1. InGaZnO4 in the amorphous phase, In atom (with a share of the trapped electrons; neighbours O at 2.10, 2.16, 2.25 and 2.26 Å; nearest metal Ga at 2.63 Å; 1.86 Å from the defect) at an O vacancy (charge 0; the missing O was bonded to 2 In and 1 Ga; nearest metals Ga at 1.7 Å, In at 1.9 Å, In at 2.7 Å, In at 3.5 Å and In at 3.6 Å): r²SCAN (remark: a learned potential made the glass) change in atomic-sphere s occupancy Δn_s (same atom, with the defect minus without) 0.11